First-principles data

formula	space group	case	theory	workfunction [eV]	expt.
Ti3CuO	Cmcm, #63	(130) face	DFT (r2SCAN)	3.8	-
B11 TiAu	-	(111) face	DFT (r2SCAN)	4.1	-
W2O3I4	C2/m, #12	(001) face	r²SCAN+rVV10	4.8	-
Ta6Nb5	C2/m, #12	(10-1) face	r²SCAN+rVV10	4.4	-
1T-SiTe2	P-3m1, #164	(01-13) face	r²SCAN+rVV10	4.9	-
Sc2Pt	Pnma, #62	(101) face	DFT (r2SCAN)	3.5	-
CaCoSi2	P21/m, #11	(001) face, without spin polarization	DFT (r2SCAN)	3.3	-
AcGe2	I41/amd, #141	(110) face	DFT (r2SCAN)	3.4	-
Ni	-	(110) face	DFT (r2SCAN)	4.5	work function = 5.04 eV (fcc, single crystal, (110) face, photoemission)
Nb3SiC	Cmcm, #63	(150) face	r²SCAN+rVV10	4.1	-
Y8TiN6	R-3, #148	(2-1-19) face	DFT (r2SCAN)	2.6	-
AgTe2	Pa-3, #205	(201) face	DFT (r2SCAN)	5.0	-
CaPtZn2	Cmcm, #63	(112) face	DFT (r2SCAN)	3.5	-
Hf3Zr2Si4	P41212, #92	(101) face	DFT (r2SCAN)	4.4	-
CN	Pnnm, #58	(100) face	DFT (r2SCAN)	5.7	-
Sc2ZnSi2	C2/m, #12	(311) face	DFT (r2SCAN)	3.9	-